Simulation summary

Task: estimate the r2SCAN+rVV10 result for C<sub>10</sub>H<sub>8</sub>CdN<sub>2</sub>O<sub>2</sub>S<sub>2</sub> in P2<sub>1</sub>/c.
Answer: RMS atomic displacement (Cd, a axis, 298 K) 0.133 angstrom, RMS atomic displacement (Cd, b axis, 298 K) 0.135 angstrom, 298 K rms displacement ⟨u_c²⟩^(1/2) of cadmium atoms 0.153 angstrom, RMS atomic displacement (C, a axis, 298 K) 0.143 angstrom, RMS atomic displacement (C, b axis, 298 K) 0.152 angstrom and 298 K rms displacement ⟨u_c²⟩^(1/2) of carbon atoms 0.139 angstrom

Task: estimate the DFT (r2SCAN) result for CsRb3Mg2Pb2 in Pm.
Answer: RMS atomic displacement (Cs, a axis, 298 K) 0.225 angstrom, RMS atomic displacement (Cs, b axis, 298 K) 0.204 angstrom, 298 K rms displacement ⟨u_c²⟩^(1/2) of cesium atoms 0.214 angstrom, RMS atomic displacement (Rb, a axis, 298 K) 0.234 angstrom, RMS atomic displacement (Rb, b axis, 298 K) 0.214 angstrom and 298 K rms displacement ⟨u_c²⟩^(1/2) of rubidium atoms 0.235 angstrom

Q: What does DFT (r2SCAN) give for Ca<sub>2</sub>SnIrO<sub>6</sub> in P2<sub>1</sub>/c?
A: The RMS atomic displacement (Ir, a axis, 298 K) is 0.052 angstrom, the RMS atomic displacement (Ir, b axis, 298 K) is 0.049 angstrom, the 298 K rms displacement ⟨u_c²⟩^(1/2) of iridium atoms is 0.051 angstrom, the RMS atomic displacement (O, a axis, 298 K) is 0.080 angstrom, the RMS atomic displacement (O, b axis, 298 K) is 0.080 angstrom and the 298 K rms displacement ⟨u_c²⟩^(1/2) of oxygen atoms is 0.083 angstrom.

Q: What does DFT (r2SCAN) give for Ba2WN3 in P-1?
A: The RMS atomic displacement (N, a axis, 298 K) is 0.119 angstrom, the RMS atomic displacement (N, b axis, 298 K) is 0.109 angstrom and the 298 K rms displacement ⟨u_c²⟩^(1/2) of nitrogen atoms is 0.105 angstrom.

Task: estimate the r2SCAN+U result for Co<sub>5</sub>SbO<sub>8</sub> in C2/c.
Answer: RMS atomic displacement (Co, a axis, 298 K) 0.073 angstrom, RMS atomic displacement (Co, b axis, 298 K) 0.072 angstrom, 298 K rms displacement ⟨u_c²⟩^(1/2) of cobalt atoms 0.073 angstrom, RMS atomic displacement (Sb, a axis, 298 K) 0.060 angstrom, RMS atomic displacement (Sb, b axis, 298 K) 0.059 angstrom and 298 K rms displacement ⟨u_c²⟩^(1/2) of antimony atoms 0.057 angstrom

Task: estimate the DFT (r2SCAN) result for YIr2Si2 in P4/nmm.
Answer: 298 K rms displacement ⟨u_c²⟩^(1/2) of yttrium atoms 0.077 angstrom, rms displacement of Y perpendicular to c at 298 K 0.078 angstrom, 298 K rms displacement ⟨u_c²⟩^(1/2) of iridium atoms 0.067 angstrom, rms displacement of Ir perpendicular to c at 298 K 0.066 angstrom, 298 K rms displacement ⟨u_c²⟩^(1/2) of silicon atoms 0.073 angstrom and rms displacement of Si perpendicular to c at 298 K 0.076 angstrom

Task: estimate the r2SCAN+rVV10 result for NaOH·H<sub>2</sub>O in Pbca.
Answer: RMS atomic displacement (H, a axis, 298 K) 0.179 angstrom, RMS atomic displacement (H, b axis, 298 K) 0.167 angstrom and 298 K rms displacement ⟨u_c²⟩^(1/2) of hydrogen atoms 0.172 angstrom

Q: What does DFT (r2SCAN) give for SrPtIrO6 in P312?
A: The 298 K rms displacement ⟨u_c²⟩^(1/2) of oxygen atoms is 0.106 angstrom and the rms displacement of O perpendicular to c at 298 K is 0.088 angstrom.